B2 strontia
functional: r2SCAN
formation enthalpy: -2.60 eV atom⁻¹
experimental value: SrO (NaCl type, Fm-3m): formation enthalpy = -141.1 kcal/mol, or -3.059 eV/atom